{"formula": "Yb4Bi2O", "sg": "I4/mmm", "xc": "DFT-r2SCAN", "absorption edge at α = 10 μm⁻¹ [eV]": 1.809, "R at 589 nm [%]": 33.94, "n at 589 nm": 3.590, "extinction coefficient κ (λ = 589 nm)": 0.818, "n at 193 nm": 1.467, "extinction coefficient κ (λ = 193 nm)": 1.985}
{"formula": "TlZnI3", "sg": "C2/m", "xc": "r2SCAN+rVV10", "calculated density [g cm⁻³]": 5.676, "average nearest-neighbour interatomic distance [angstrom]": 2.765, "a-axis length [angstrom]": 13.20, "b-axis lattice constant [angstrom]": 10.49, "unit cell dimension c [angstrom]": 5.502, "β (conventional cell) [deg]": 90.25}
{"formula": "wurtz-stannite AgCd2GaS4", "case": "(001) biaxial strain, ε = -1.5%", "xc": "GLLB-SC", "CBM effective mass [m₀]": 0.18}
{"formula": "C7H10O5", "sg": "P1", "case": "at 4 GPa", "xc": "r2SCAN+D3(BJ)", "remark": "doubtful; without LO-TO splitting", "ω_max(Γ) [cm-1]": 3223}